Simulation summary

Ti₂RhAl₂ [R3m] by PBEsol => electronic density of states near the Fermi level (within about 0.2 eV) 0.893 states/eV per atom
In₂B₃N₄As [Imm2] by LDA (remark: doubtful: the k-mesh, or the interpolation on it, may be too coarse) => electronic density of states near the Fermi level (within about 0.2 eV) 0.210 states/eV per atom
L12 NbCo₃, under uniaxial strain of +0.8% in the [001] direction by LDA+SOC => electronic density of states near the Fermi level (within about 0.2 eV) 1.074 states/eV per atom, average Fermi velocity 2.506 10⁵ m/s
Zr₃AlC [Pm3̄m], +1% biaxial strain parallel to (001), zero out-of-plane strain by LAK => electronic density of states near the Fermi level (within about 0.2 eV) 0.422 states/eV per atom